| compound | symmetry | case | theory | remark | formation enthalpy [eV] |
|---|---|---|---|---|---|
| SrGeP2O8 | C2/c | neutral P vacancy, 48-atom cell, from the pure elements | vdW-DF | doubtful: it includes the strain energy of another functional's geometry | 10.80 |
| Mg₃ZnSn₂O₈ | Imm2, No. 44 | neutral oxygen-site vacancy (V(O)) (next to 2 Mg, 1 Sn and 1 Zn), pure-element reservoirs, 28-atom supercell | SevenNet-0+D3(BJ) (machine-learned potential) | - | 4.92 |
| Nb4WCr3N4 | Amm2 | neutral Nb vacancy (site 2 of 3), 24-atom cell, from the pure elements | r2SCAN | - | 3.27 |
| Nb₂WVS₈ | Pmm2, No. 25 | neutral vanadium-on-niobium antisite defect (site 2 of 2), pure-element reservoirs, 24-atom supercell | PBEsol | doubtful: it includes the strain energy of another functional's geometry | 0.52 |
| Ti₄BN₂ | Cmcm, No. 63 | neutral titanium-site vacancy (V(Ti)) (next to 3 N), pure-element reservoirs, 42-atom supercell | PBEsol | - | 4.35 |
| BaMg₆Zn₄ | P-6m2, No. 187 | neutral zinc-site vacancy (V(Zn)) (8-fold site), pure-element reservoirs, 33-atom supercell | PBEsol | - | 1.07 |
| ordered Si₀.₅Ge₀.₃₇₅Sn₀.₁₂₅ | Cmm2, No. 35 | neutral silicon-site vacancy (V(Si)) (next to 2 Ge and 2 Si), pure-element reservoirs, 32-atom supercell | BEEF-vdW | doubtful: it includes the strain energy of another functional's geometry | 2.05 |
| Ca2RhAl3 | R-3m | neutral Rh vacancy, 24-atom cell, from the pure elements | mBEEF | doubtful: it includes the strain energy of another functional's geometry | 2.42 |
| K₆O₂ClBr | Cmmm, No. 65 | neutral helium interstitial (Heᵢ), pure-element reservoirs, 30-atom supercell | vdW-DF2 | doubtful: it includes the strain energy of another functional's geometry | 0.20 |
| TaNb3V2C3 | P3m1 | neutral Nb-on-Ta antisite, 36-atom cell, from the pure elements | r2SCAN+SOC | doubtful: it includes the strain energy of another functional's geometry | 0.20 |
| TiWCo8Al2 | P3m1 | neutral Co vacancy (site 1 of 4), 36-atom cell, from the pure elements | r2SCAN | - | 1.05 |
| RhPd3 | Pm-3m | neutral Rh vacancy, 32-atom cell, Rh-rich | BEEF-vdW | - | 0.96 |